| crystal | case | theory | remark | result |
|---|---|---|---|---|
| clean Si(001)-2×1, calculated in a cell of four dimers | reaction SiHCl3(g) → SiHCl2* + Cl* (dissociative adsorption; the two halves go to the two atoms of one dimer) at whichever two nearby dimer atoms give the lowest path (bare Si and bare Si), 1.18 nm² cell | rev-vdW-DF2//r2SCAN+rVV10 | r2SCAN+rVV10 missed its lab check on barriers | energy barrier measured from the adsorbed state 0.16 eV; transition-state energy relative to the separated reactants -0.24 eV; reverse activation energy 2.06 eV; max(Ej − Ei) over all states i and later states j of the reaction path 0.16 eV |
| single-silanol-terminated (101) surface of α-cristobalite SiO2 with a hydroxyl density of 4.9 nm⁻² | etch step (*O)3Si(SH) + HCl(g) → (*O)2SiCl(SH) + *OH (HCl breaking the Si-O back bond), 1.63 nm² surface cell | RPBE//r2SCAN+rVV10 | r2SCAN+rVV10 missed its lab check on barriers | activation energy Ea with respect to the adsorbed reactant state 1.85 eV; transition-state energy relative to the separated reactants 1.72 eV; reverse activation energy 0.39 eV |